Simulation summary

Formula; Space group; System; Functional; N(E) within ~0.4 eV of E_F [states/eV per atom]
PtAu2Cu3; #12; -; r2SCAN+D3(BJ)-ATM; 0.285
Be4B; #129; -; PBEsol; 0.085
Ti5Si3; #193; Ag-for-Ti substitution (8-fold site), 1 in 30; r2SCAN+SOC; 0.660
TiCu3Zn4; P4/mmm; neutral Zn-on-Ti antisite, 32-atom cell; HISS; 0.291